First-principles data

formula, space group, case, functional, result
C, Fd-3m, "Mg on a lattice site, charge 0, spin 1, about C3v symmetry", r2SCAN on HSE06 geometries, total spin population on the C atoms 1.88 electrons; total spin population on the Mg atoms 0.12 electrons
3C-SiC, F-43m, "complex formed by N at the C position and a missing C atom, 3C polytype, charge 0, spin 1/2, about Cs symmetry", PBEsol on HSE06 geometries, total spin population on the C atoms 0.36 electrons; total spin population on the N atoms 0.00 electrons; total spin population on the Si atoms 0.64 electrons
diamond cubic Si, Fd-3m, "interstitial C next to interstitial N, charge 0, spin 1/2, about Cs symmetry", PBEsol on HSE06 geometries, total spin population on the C atoms 0.35 electrons; total spin population on the N atoms 0.00 electrons; total spin population on the Si atoms 0.65 electrons
low quartz (SiO2), -, "complex formed by C at the Si position and N at the O position, charge 0, spin 1/2, about C1 symmetry", HSE06, total spin population on the C atoms -0.01 electrons; total spin population on the N atoms 0.86 electrons; total spin population on the O atoms 0.13 electrons; total spin population on the Si atoms 0.01 electrons